Within hybrid DFT (HSE06), a single sulfur hop from O past Si(IV) to the S atom that replaces O in noncrystalline SiO2 (structural model E, site 70, 129° and 126° Si-O-Si linkages) is found to have a migration barrier of 1.59 eV. Within DFT (r2SCAN), the Σ9(114) Rh GB co-doped with Si and B at interstitial positions 2 and 3, respectively, and another B replacing the Rh atom with the small local volume is found to have a segregation energy per defect of -0.18 eV, a grain boundary energy of 1.04 J m-2, a grain boundary excess volume of 1.03 Å and a RA product of 0.778 fΩ m². Within r2SCAN (CP2K, on a learned potential's structure, mesh: 2), boron diffusion via Si⁰–Si²⁺–O in Si(001)/SiO2 interface model A (entry 47, d(Si–Si) = 2.36 Å, ∠Si–O–Si = 147°) with charge q = +1 is found to have a form. energy (ref. atom in c-Si and same-charge host) of 2.22 eV. oxygen adsorbed on -1.3%-strained Zr(0001) with a subsurface Hf layer was studied in the mean of r2SCAN and BEEF-vdW, where its adsorption energy E_ads of O at 1/4 monolayer equals -5.91 eV, its ΔE_ads(O, 1/4 → 1/2 ML) equals -5.76 eV, its differential Ead of O (θ from 1/2 to 1 ML) equals -5.10 eV and its energy change on swapping the surface and subsurface layers under oxygen equals -0.052 eV atom⁻¹. O/Zr(0001) after exposure to 147 L of O2 at 400 K was studied in kinetic Monte Carlo on r2SCAN (VASP), where its O coverage equals 0.87 ML. Within r2SCAN (VASP, on a learned potential's structure, cutoff ev: 450, mesh ang: 32, semicore: True), the Ru (20-21) GB + O interstitial (site #2) is found to have a segregation energy per defect of -1.01 eV. the Ru grain boundary on (21-30) with its loosely packed Ru atom replaced by C was studied in DFT (r2SCAN), where its segregation energy per defect equals 1.15 eV, its grain boundary energy equals 2.47 J m-2, its grain boundary excess volume equals 0.763 Å and its RA product equals 1.000 fΩ m². a Σ3(112) copper grain boundary with oxygen segregated to interstitial site 1 was studied in LDA (SIESTA, on a learned potential's structure, single-ζ), where its RA product equals 1.142 fΩ m².